Relaxed structures from a DFT study of these cases:
- C on O's site with added H near the interface of amorphous HfO2 on amorphous InGaZn4O7
- C on O's site near the interface of amorphous HfO2 on amorphous InGaZn4O7

They can include metastable forms and reference structures, such as a clean host or a free molecule. Learned potentials proposed many of the starting structures, and made any amorphous part.

A periodic cell (CGa11HHf40In11O156Zn44, charge +5), relaxed in r2SCAN:
264
Lattice="11 0 0 0 11 0 0 0 26.5684" pbc="T T T"
O 4.374 8.568 0.141
O 10.977 7.059 0.529
O 2.961 6.419 0.644
In 1.596 2.403 0.88
O 6.778 8.898 0.925
O 9.758 9.432 0.898
Zn 7.334 7.047 1.059
Zn 0.235 10.697 1.067
O 6.213 5.478 1.318
Zn 5.942 1.73 1.437
Zn 2.853 8.289 1.43
O 1.353 4.374 1.477
In 8.009 10.446 1.534
O 5.199 10.915 1.544
O 1.836 9.832 1.76
Zn 4.447 5.948 1.903
O 10.975 1.468 2.044
Zn 10.251 7.889 2.133
Zn 3.373 10.941 2.184
O 7.856 1.339 2.309
O 2.711 1.742 2.516
Zn 5.548 9.108 2.516
O 8.989 3.974 2.61
Zn 7.031 4.306 2.642
Ga 9.389 2.206 2.728
O 5.558 3.129 2.697
O 8.527 7.111 2.732
O 4.283 7.719 2.866
Zn 1.577 5.037 3.232
O 3.553 5.301 3.57
O 0.237 6.435 3.616
O 7.096 9.87 3.6
In 3.818 3.102 3.743
Zn 1.056 1.652 3.781
In 9.246 5.537 3.969
O 10.299 9.072 4.001
O 4.109 10.478 4.055
Zn 8.21 8.451 4.183
O 1.79 3.372 4.439
Zn 5.895 0.176 4.452
O 10.004 1.69 4.496
Ga 3.787 6.918 4.534
O 7.279 4.895 4.606
Ga 0.515 7.887 4.696
O 2.321 8.217 4.791
Zn 10.045 10.788 4.838
O 5.124 1.995 5.071
O 1.346 0.157 5.242
Ga 2.84 9.973 5.185
Zn 6.434 3.362 5.335
O 10.212 4.739 5.721
O 5.124 7.375 5.74
O 8.447 7.307 5.751
Zn 9.637 2.871 6.022
Zn 1.212 4.401 5.969
Zn 6.599 6.13 6.005
O 2.534 5.813 6.191
O 8.893 10.45 6.351
O 6.046 10.861 6.504
O 0.385 7.606 6.591
O 7.836 2.453 6.742
O 5.368 4.497 6.746
Zn 5.409 8.986 6.788
Ga 1.22 1.046 6.882
Zn 4.81 1.419 6.854
O 3.405 9.418 6.949
O 0.437 2.681 7.019
Ga 7.666 0.599 7.088
Zn 2.419 7.567 7.108
H 10.891 8.267 7.104
Zn 8.404 8.765 7.149
In 9.639 6.103 7.214
O 2.984 1.143 7.537
Zn 3.762 5.146 7.569
O 7.655 5.628 7.784
O 6.742 8.542 8.233
C 0.488 10.658 8.201
In 6.678 3.843 8.281
O 5.359 2.189 8.55
O 9.496 7.812 8.519
Ga 3.136 10.53 8.51
O 1.324 9.719 8.571
O 10.512 4.943 8.73
O 3.315 6.877 8.75
O 10.36 10.632 8.733
O 7.766 0.467 8.948
Zn 0.643 3.392 8.858
O 2.489 4.148 8.995
Zn 3.518 2.526 9.257
In 7.028 6.731 9.462
O 4.508 9.989 9.595
Zn 9.081 1.625 9.709
O 5.678 5.112 9.846
Zn 4.331 8.065 9.865
In 6.931 9.801 10.004
O 2.611 0.705 10.107
O 10.912 1.94 10.116
O 7.843 3.134 10.053
In 10.499 8.783 10.053
Zn 6.339 1.86 10.224
Ga 10.238 5.753 10.32
In 2.446 5.852 10.404
O 0.588 6.995 10.615
Ga 0.992 0.634 10.94
O 8.507 6.197 10.876
O 6.054 8.034 10.858
O 4.347 2.521 11.053
O 8.731 9.173 11.195
O 6.394 0.343 11.328
In 4.244 0.248 11.433
Zn 5.107 4.275 11.405
O 0.718 9.873 11.398
Zn 8.323 4.278 11.556
O 10.442 4.463 11.635
O 3.504 7.494 11.613
Zn 10.497 2.631 12.111
O 2.312 4.67 12.119
Zn 1.894 8.458 12.236
Zn 2.768 2.696 12.406
Zn 8.27 7.565 12.439
Zn 9.01 10.562 12.549
O 1.072 1.525 12.608
O 9.007 1.516 12.583
Ga 5.065 8.003 12.687
O 4.866 9.832 12.881
Zn 0.453 5.415 13.05
Zn 6.393 0.112 13.321
O 3.858 1.171 13.301
O 4.947 4.288 13.304
O 8.126 4.159 13.438
O 6.607 7.142 13.372
O 1.304 7.09 13.541
O 9.484 6.644 13.748
Zn 0.911 10.846 13.812
Zn 3.196 5.042 13.874
Zn 6.5 5.204 13.87
O 7.618 9.81 13.904
O 2.307 9.481 13.961
O 10.249 9.9 13.96
O 6.538 1.893 14.074
Ga 8.324 2.41 14.205
Zn 10.663 8.029 14.334
O 2.669 3.13 14.401
O 10.827 4.144 14.484
Zn 3.836 10.545 14.546
O 4.504 7.82 14.569
Hf 4.722 2.431 14.751
Hf 0.935 2.593 15.228
Hf 9.205 5.237 15.231
Hf 2.502 7.767 15.2
O 9.702 1.643 15.358
O 1.353 0.633 15.531
Hf 8.838 10.237 15.511
O 2.774 5.797 15.566
O 7.199 5.836 15.605
Hf 6.433 7.752 15.559
O 4.643 0.776 15.961
O 8.135 3.596 15.994
O 4.853 3.901 16.115
O 0.64 7.987 16.056
O 8.405 8.346 16.061
O 7.536 0.531 16.377
O 2.954 9.024 16.804
O 5.818 9.217 16.845
O 10.301 9.966 16.844
O 1.642 3.335 16.872
O 9.734 5.998 16.963
O 5.359 6.681 16.999
Hf 1.332 10.314 17.145
Hf 8.708 2.058 17.305
Hf 3.195 4.772 17.284
Hf 6.505 4.75 17.377
Hf 5.795 0.154 17.566
Hf 10.233 7.894 17.561
O 10.121 3.52 18.08
Hf 4.395 8.034 18.121
O 1.888 0.821 18.225
O 7.21 3.017 18.287
O 10.165 1.03 18.36
O 2.929 6.476 18.357
O 4.81 4.451 18.53
Hf 0.776 2.392 18.666
O 7.608 5.883 18.677
O 0.676 9.104 18.707
O 7.486 0.456 18.835
O 8.821 8.652 18.9
O 4.628 10.005 18.856
O 0.067 6.576 19.103
O 5.09 1.595 19.161
O 2.231 3.975 19.183
Hf 9.448 5.121 19.209
Hf 9.221 10.621 19.615
O 5.521 7.532 19.766
Hf 4.152 3.36 20.111
Hf 1.652 5.723 20.209
Hf 7.586 7.722 20.249
Hf 7.113 2.065 20.291
O 8.544 3.667 20.422
Hf 4.33 0.089 20.516
O 0.506 2.116 20.613
Hf 1.135 8.99 20.625
O 2.37 10.523 20.659
O 8.85 1.159 20.846
O 10.811 4.712 20.81
O 2.587 7.567 20.807
O 8.852 6.424 20.944
O 10.732 10.411 21.034
O 3.312 1.819 21.131
O 5.846 3.48 21.124
O 8.188 9.562 21.196
O 3.457 4.988 21.253
O 6.112 0.584 21.403
Hf 9.835 2.764 21.679
Hf 4.636 7.381 21.67
O 4.673 9.483 21.789
Hf 1.57 0.947 21.933
O 10.909 7.921 22.028
O 6.646 7.988 22.139
O 1.319 5.832 22.369
Hf 10.08 5.928 22.524
O 5.692 5.891 22.626
O 7.812 2.559 22.704
Hf 6.521 10.044 22.669
O 1.628 3.049 22.948
O 1.458 9.665 22.923
Hf 9.876 9.867 22.898
O 10.794 1.124 23.046
Hf 6.47 4.086 23.018
Hf 2.821 4.531 23.175
O 10.221 3.946 23.291
O 3.562 7.344 23.377
Hf 1.515 7.629 23.447
O 8.189 5.469 23.456
O 8.233 10.87 23.527
O 2.569 0.841 23.714
O 4.553 3.464 23.66
O 8.829 8.229 23.738
Hf 7.054 7.095 24.082
O 5.673 0.6 24.25
O 10.92 6.702 24.463
O 6.017 8.899 24.482
Hf 0.372 2.48 24.606
Hf 7.697 1.47 24.663
O 2.409 5.667 24.825
O 10.726 9.683 24.767
Hf 4.055 1.841 24.895
Hf 1.823 10.403 24.926
O 7.114 3.538 24.999
Zn 9.028 4.171 24.98
O 9.456 2.062 25.219
O 5.582 6.091 25.253
O 2.115 8.414 25.258
O 2.307 2.909 25.532
Hf 3.889 7.133 25.452
Hf 9.849 8.054 25.632
O 10.864 4.125 25.796
O 3.606 0.002 25.856
O 8.181 6.974 25.878
O 0.837 0.823 26.05
Hf 5.512 10.147 26.078
O 7.239 0.344 26.316
Zn 5.858 4.361 26.278
Hf 1.095 5.56 26.433
O 5.027 2.587 26.468

A periodic cell (CGa11HHf40In11O156Zn44, charge +5), relaxed in r2SCAN:
264
Lattice="11 0 0 0 11 0 0 0 26.5684" pbc="T T T"
O 4.364 8.562 0.152
O 10.97 7.06 0.542
O 2.957 6.408 0.647
In 1.577 2.408 0.884
O 6.753 8.885 0.95
O 9.743 9.42 0.913
Zn 7.341 7.043 1.082
Zn 0.208 10.698 1.068
O 6.2 5.48 1.315
Zn 5.935 1.731 1.458
O 1.336 4.374 1.483
Zn 2.845 8.272 1.467
O 5.2 10.915 1.547
In 7.989 10.427 1.557
O 1.837 9.841 1.687
Zn 4.444 5.951 1.934
O 10.962 1.462 2.044
Zn 10.288 7.887 2.186
Zn 3.362 10.941 2.161
O 7.84 1.33 2.301
O 2.701 1.738 2.506
Zn 5.516 9.087 2.549
O 8.982 3.958 2.599
Zn 7.028 4.309 2.634
Ga 9.373 2.19 2.737
O 5.55 3.134 2.706
O 8.526 7.101 2.731
O 4.237 7.705 2.901
Zn 1.55 5.045 3.24
O 3.531 5.28 3.564
O 0.214 6.439 3.617
O 7.067 9.864 3.616
In 3.795 3.102 3.734
Zn 1.042 1.642 3.784
In 9.25 5.516 3.965
O 10.288 9.04 4.009
O 4.083 10.456 4.029
Zn 8.204 8.445 4.177
Zn 5.85 0.174 4.442
O 1.769 3.36 4.433
O 9.981 1.66 4.497
O 7.277 4.891 4.587
Ga 3.719 6.878 4.596
Ga 0.433 7.824 4.841
O 2.264 8.195 4.807
Zn 10.077 10.752 4.843
O 5.101 1.989 5.061
O 1.345 0.148 5.23
Ga 2.819 9.929 5.165
Zn 6.41 3.371 5.31
O 10.216 4.717 5.721
O 5.13 7.34 5.728
O 8.415 7.311 5.751
Zn 9.64 2.865 6.019
Zn 1.206 4.399 5.958
Zn 6.637 6.134 5.995
O 2.554 5.813 6.14
O 8.896 10.454 6.364
O 6.03 10.877 6.52
O 7.813 2.465 6.707
O 5.361 4.464 6.741
O 0.27 7.582 6.653
Zn 5.401 8.956 6.755
Ga 1.226 0.998 6.885
Zn 4.805 1.457 6.855
O 3.43 9.435 6.919
Ga 7.648 0.639 6.97
O 0.422 2.619 7.012
Zn 2.181 7.54 7.131
Zn 8.488 8.731 7.149
In 9.732 6.168 7.201
Zn 3.784 5.198 7.521
O 2.988 1.154 7.563
O 7.705 5.578 7.747
O 6.744 8.591 8.2
C 0.567 10.523 8.168
In 6.669 3.852 8.284
Ga 3.209 10.512 8.478
O 5.421 2.142 8.574
O 1.438 9.684 8.619
O 10.41 10.38 8.644
O 10.516 4.911 8.733
O 3.27 6.893 8.692
O 9.254 7.67 8.722
H 9.003 10.987 8.674
Zn 0.583 3.312 8.848
O 8.116 0.383 8.898
O 2.446 4.117 8.931
Zn 3.509 2.522 9.205
In 7.157 6.75 9.411
O 4.545 9.951 9.599
O 5.686 5.166 9.843
Zn 4.375 7.988 9.827
In 6.886 9.787 9.977
O 2.631 0.678 10.121
O 10.88 1.857 10.115
O 7.765 3.185 10.146
In 10.484 8.701 10.053
Zn 8.919 1.655 10.307
Ga 10.216 5.717 10.306
In 2.384 5.841 10.293
Zn 6.161 2.127 10.44
O 0.576 6.959 10.618
O 6.094 8 10.84
Ga 0.996 0.594 10.92
O 4.335 2.542 11.025
O 8.523 6.171 10.959
O 6.441 0.405 11.214
O 8.725 9.187 11.18
In 4.257 0.213 11.405
Zn 4.837 4.459 11.391
O 0.694 9.84 11.391
Zn 8.273 4.332 11.609
O 3.529 7.527 11.593
O 10.553 4.484 11.663
O 2.722 4.659 11.953
Zn 10.622 2.675 12.144
Zn 1.921 8.462 12.217
O 9.053 1.517 12.399
Zn 2.802 2.656 12.384
Zn 8.263 7.602 12.442
Zn 9.116 10.536 12.529
O 1.117 1.502 12.603
Ga 5.088 8.001 12.661
O 4.952 9.841 12.846
Zn 0.236 5.567 13.126
Zn 6.461 0.128 13.226
O 3.91 1.163 13.279
O 5.001 4.264 13.34
O 6.626 7.152 13.393
O 8.179 4.162 13.474
O 1.331 7.09 13.526
Zn 3.2 5.061 13.831
O 9.514 6.643 13.775
O 7.699 9.863 13.845
Zn 0.974 10.854 13.836
Zn 6.524 5.21 13.871
O 6.58 1.89 14.016
O 2.356 9.486 13.951
O 10.308 9.913 13.963
Ga 8.338 2.425 14.221
O 2.68 3.144 14.358
Zn 10.676 8.059 14.371
O 10.824 4.16 14.521
Zn 3.919 10.524 14.528
O 4.526 7.865 14.566
Hf 4.761 2.456 14.714
Hf 0.969 2.615 15.22
Hf 2.52 7.772 15.202
O 9.692 1.602 15.28
Hf 9.197 5.236 15.301
O 2.82 5.799 15.537
Hf 8.856 10.251 15.496
O 1.367 0.662 15.552
O 7.2 5.823 15.627
Hf 6.425 7.746 15.581
O 4.685 0.782 15.932
O 8.159 3.571 16.001
O 8.399 8.355 16.02
O 4.861 3.874 16.138
O 0.656 7.9 16.061
O 7.546 0.531 16.371
O 2.948 9.042 16.801
O 10.347 9.938 16.794
O 1.655 3.357 16.864
O 5.823 9.219 16.856
O 9.712 5.999 17.028
O 5.347 6.679 17.005
Hf 1.355 10.35 17.171
Hf 8.7 2.042 17.332
Hf 3.207 4.786 17.278
Hf 6.492 4.751 17.409
Hf 5.796 0.166 17.563
Hf 10.264 7.904 17.585
O 10.114 3.512 18.09
Hf 4.389 8.042 18.132
O 1.923 0.855 18.242
O 10.19 1.004 18.329
O 7.216 3.025 18.299
O 2.928 6.492 18.337
O 4.805 4.468 18.548
Hf 0.78 2.409 18.674
O 7.589 5.885 18.701
O 0.68 9.129 18.715
O 7.505 0.487 18.819
O 4.619 10.02 18.849
O 8.821 8.659 18.886
O 0.079 6.601 19.126
O 5.093 1.601 19.163
O 2.229 3.985 19.181
Hf 9.443 5.133 19.226
Hf 9.224 10.623 19.632
O 5.516 7.547 19.769
Hf 4.144 3.36 20.12
Hf 1.649 5.721 20.23
Hf 7.112 2.074 20.312
Hf 7.582 7.732 20.253
O 8.544 3.68 20.429
Hf 4.327 0.093 20.518
O 0.505 2.115 20.611
Hf 1.135 8.986 20.642
O 2.368 10.52 20.669
O 8.86 1.173 20.836
O 10.813 4.714 20.811
O 2.592 7.566 20.802
O 8.857 6.438 20.945
O 10.729 10.408 21.045
O 3.311 1.818 21.137
O 5.839 3.488 21.127
O 8.175 9.571 21.18
O 3.445 4.979 21.263
O 6.113 0.585 21.399
Hf 9.839 2.774 21.687
Hf 4.635 7.388 21.682
O 4.67 9.49 21.793
Hf 1.567 0.945 21.946
O 10.909 7.922 22.04
O 6.647 7.995 22.144
O 1.315 5.833 22.378
Hf 10.07 5.938 22.545
O 5.691 5.894 22.617
O 7.803 2.562 22.69
Hf 6.516 10.051 22.681
O 1.619 3.046 22.948
O 1.447 9.665 22.936
Hf 9.885 9.863 22.923
O 10.788 1.129 23.045
Hf 6.467 4.091 23.027
Hf 2.814 4.526 23.19
O 10.215 3.957 23.294
O 3.558 7.344 23.383
O 8.183 5.475 23.459
Hf 1.51 7.625 23.467
O 8.236 10.876 23.518
O 2.562 0.838 23.725
O 4.549 3.466 23.663
O 8.829 8.233 23.746
Hf 7.051 7.101 24.093
O 5.675 0.599 24.241
O 10.909 6.705 24.474
O 6.014 8.901 24.487
Hf 0.374 2.475 24.613
Hf 7.69 1.46 24.674
O 2.394 5.672 24.827
O 10.725 9.684 24.788
Hf 4.058 1.839 24.903
O 7.117 3.537 24.999
Zn 9.029 4.162 24.989
Hf 1.827 10.402 24.95
O 9.453 2.062 25.213
O 5.576 6.084 25.244
O 2.114 8.41 25.266
O 2.314 2.909 25.535
Hf 3.883 7.128 25.468
Hf 9.841 8.058 25.664
O 10.867 4.119 25.797
O 3.611 0.004 25.86
O 8.17 6.982 25.886
O 0.829 0.832 26.047
Hf 5.51 10.136 26.099
O 7.255 0.309 26.305
Zn 5.86 4.361 26.283
Hf 1.089 5.563 26.447
O 5.047 2.576 26.466

A periodic cell (CGa11HHf40In11O156Zn44, charge +4, net moment 1 μB), relaxed in r2SCAN:
264
Lattice="11 0 0 0 11 0 0 0 26.5684" pbc="T T T"
O 4.354 8.566 0.142
O 10.968 7.06 0.533
O 2.946 6.411 0.64
In 1.579 2.412 0.869
O 6.745 8.885 0.946
O 9.743 9.416 0.917
Zn 7.334 7.043 1.07
Zn 0.201 10.701 1.057
O 6.198 5.485 1.308
Zn 5.933 1.728 1.433
O 1.325 4.376 1.468
Zn 2.841 8.276 1.467
In 7.987 10.426 1.546
O 5.196 10.914 1.538
O 1.83 9.847 1.678
Zn 4.443 5.958 1.922
O 10.959 1.466 2.043
Zn 10.285 7.871 2.178
Zn 3.357 10.948 2.152
O 7.838 1.333 2.288
O 2.705 1.75 2.489
Zn 5.51 9.095 2.548
O 5.532 3.147 2.648
O 8.978 3.966 2.592
Zn 7.016 4.31 2.64
Ga 9.366 2.2 2.724
O 8.523 7.087 2.713
O 4.232 7.711 2.886
Zn 1.544 5.054 3.221
O 3.523 5.285 3.541
O 0.203 6.445 3.611
O 7.087 9.874 3.605
In 3.808 3.116 3.721
Zn 1.057 1.669 3.762
In 9.241 5.513 3.974
O 10.268 9.035 4.02
O 4.085 10.465 4.015
Zn 8.175 8.416 4.144
Zn 5.86 0.187 4.422
O 1.773 3.373 4.42
O 9.962 1.66 4.491
O 7.269 4.89 4.58
Ga 3.702 6.874 4.589
Zn 10.135 10.775 4.718
Ga 0.431 7.819 4.848
O 2.252 8.207 4.759
O 5.124 2.006 5.03
Ga 2.816 9.928 5.143
O 1.337 0.16 5.19
Zn 6.445 3.367 5.356
O 10.214 4.721 5.727
O 5.13 7.346 5.684
O 8.407 7.311 5.724
Zn 1.206 4.422 5.939
Zn 9.642 2.862 6.035
Zn 6.61 6.119 6.008
O 2.562 5.832 6.117
O 8.923 10.482 6.437
O 6.03 10.851 6.458
O 7.827 2.456 6.726
O 5.371 4.474 6.747
O 0.281 7.59 6.661
Zn 4.803 1.476 6.819
Zn 5.342 8.94 6.757
Ga 1.278 1.017 6.853
O 3.388 9.441 6.911
O 0.432 2.618 6.999
Ga 7.525 0.665 7.141
In 9.741 6.175 7.225
Zn 2.187 7.542 7.154
Zn 8.311 8.635 7.159
H 9.557 10.569 7.197
O 3.017 1.163 7.533
Zn 3.774 5.189 7.524
O 7.709 5.598 7.741
C 0.621 10.536 8.124
O 6.649 8.547 8.205
In 6.674 3.873 8.316
O 5.449 2.132 8.538
O 10.42 10.405 8.494
Ga 3.237 10.542 8.486
O 10.537 4.923 8.744
O 3.303 6.903 8.678
O 9.214 7.709 8.711
O 1.46 9.733 8.673
Zn 0.671 3.367 8.816
O 7.899 0.359 8.913
O 2.515 4.134 8.92
Zn 3.58 2.543 9.242
In 7.161 6.738 9.451
O 4.566 9.978 9.599
Zn 9.058 1.615 9.742
Zn 4.399 8.019 9.809
O 5.75 5.136 9.889
In 10.454 8.751 10.027
In 6.924 9.802 9.993
O 2.668 0.722 10.11
O 10.923 1.862 10.054
O 7.875 3.125 10.082
Ga 10.261 5.711 10.342
In 2.419 5.877 10.316
Zn 6.298 2 10.379
O 0.583 7.004 10.594
Ga 1.034 0.601 10.902
O 6.099 8.017 10.856
O 4.444 2.503 11.03
O 8.549 6.129 10.971
O 8.732 9.174 11.226
O 6.445 0.361 11.321
In 4.285 0.232 11.423
Zn 4.88 4.405 11.419
O 0.682 9.863 11.378
Zn 8.292 4.257 11.586
O 3.525 7.551 11.574
O 10.628 4.462 11.672
O 2.8 4.651 11.945
Zn 10.534 2.613 12.03
Zn 1.901 8.464 12.189
Zn 2.803 2.663 12.377
Zn 8.283 7.573 12.438
Zn 9.04 10.564 12.543
O 1.109 1.521 12.568
O 9.05 1.523 12.571
Ga 5.087 8.012 12.651
O 4.905 9.843 12.895
Zn 0.232 5.547 13.158
Zn 6.427 0.119 13.308
O 3.897 1.19 13.298
O 5.022 4.249 13.387
O 6.632 7.16 13.385
O 8.198 4.164 13.477
O 1.326 7.086 13.516
Zn 3.217 5.06 13.842
Zn 6.552 5.223 13.85
O 9.519 6.652 13.794
Zn 0.939 10.874 13.789
O 2.316 9.49 13.947
O 7.639 9.822 13.931
O 10.268 9.941 13.982
O 6.586 1.889 14.098
Ga 8.368 2.402 14.173
Zn 10.68 8.084 14.346
O 2.661 3.161 14.361
Zn 3.856 10.56 14.535
O 10.828 4.204 14.591
O 4.517 7.822 14.554
Hf 4.761 2.471 14.724
Hf 0.954 2.628 15.223
Hf 2.521 7.768 15.174
Hf 9.191 5.252 15.322
O 9.691 1.686 15.373
O 1.355 0.66 15.523
Hf 8.842 10.246 15.529
O 2.796 5.798 15.553
O 7.193 5.859 15.621
Hf 6.432 7.768 15.556
O 4.659 0.789 15.952
O 8.113 3.65 16.074
O 0.654 7.955 16.052
O 8.421 8.353 16.071
O 4.841 3.883 16.164
O 7.549 0.535 16.412
O 2.966 9.028 16.777
O 10.335 9.971 16.841
O 1.662 3.337 16.878
O 5.825 9.226 16.854
O 9.724 6.015 17.05
O 5.348 6.689 16.997
Hf 1.359 10.329 17.123
Hf 8.694 2.08 17.32
Hf 3.201 4.782 17.284
Hf 6.495 4.753 17.394
Hf 5.78 0.165 17.563
Hf 10.266 7.918 17.582
O 10.122 3.536 18.099
Hf 4.385 8.038 18.118
O 1.881 0.827 18.228
O 7.185 3.009 18.316
O 10.142 1.04 18.368
O 2.925 6.489 18.365
O 4.8 4.475 18.561
Hf 0.767 2.398 18.67
O 7.586 5.887 18.706
O 0.727 9.102 18.687
O 4.599 10.016 18.848
O 7.453 0.449 18.866
O 8.839 8.656 18.912
O 0.078 6.612 19.148
O 5.064 1.602 19.17
O 2.22 3.978 19.193
Hf 9.444 5.144 19.224
Hf 9.193 10.636 19.627
O 5.511 7.548 19.769
Hf 4.138 3.356 20.115
Hf 1.647 5.72 20.229
Hf 7.098 2.071 20.309
Hf 7.576 7.727 20.25
O 8.536 3.677 20.427
Hf 4.314 0.088 20.517
O 0.495 2.11 20.612
Hf 1.116 8.977 20.615
O 2.357 10.507 20.671
O 10.804 4.713 20.816
O 2.574 7.565 20.838
O 8.84 1.168 20.859
O 8.845 6.434 20.955
O 10.718 10.401 21.03
O 3.293 1.812 21.137
O 5.829 3.481 21.135
O 8.165 9.569 21.196
O 3.443 4.981 21.269
O 6.092 0.588 21.411
Hf 9.83 2.774 21.678
Hf 4.629 7.38 21.675
O 4.665 9.482 21.791
Hf 1.553 0.934 21.938
O 10.902 7.917 22.032
O 6.64 7.987 22.143
O 1.307 5.823 22.382
Hf 10.067 5.936 22.542
O 5.687 5.89 22.62
O 7.796 2.563 22.704
Hf 6.512 10.046 22.671
O 1.606 3.038 22.941
O 1.421 9.669 22.938
Hf 9.877 9.861 22.911
O 10.777 1.12 23.044
Hf 6.458 4.088 23.028
Hf 2.803 4.514 23.186
O 10.206 3.949 23.293
O 3.563 7.355 23.386
Hf 1.516 7.625 23.443
O 8.179 5.47 23.465
O 8.228 10.87 23.524
O 2.551 0.829 23.719
O 4.542 3.46 23.659
O 8.829 8.223 23.737
Hf 7.045 7.098 24.087
O 5.666 0.597 24.243
O 10.915 6.707 24.468
O 6.017 8.902 24.485
Hf 0.36 2.476 24.603
Hf 7.684 1.461 24.667
O 2.398 5.668 24.819
O 10.705 9.695 24.791
Hf 4.048 1.83 24.889
Hf 1.81 10.398 24.945
O 7.106 3.536 25.005
Zn 9.017 4.163 24.987
O 9.443 2.061 25.218
O 5.571 6.086 25.244
O 2.1 8.407 25.255
O 2.302 2.913 25.516
Hf 3.877 7.128 25.463
Hf 9.841 8.057 25.651
O 10.857 4.122 25.789
O 3.598 0 25.855
O 8.168 6.985 25.879
O 0.821 0.837 26.045
Hf 5.501 10.137 26.091
O 7.244 0.314 26.304
Zn 5.847 4.357 26.288
O 5.027 2.574 26.45
Hf 1.084 5.566 26.43
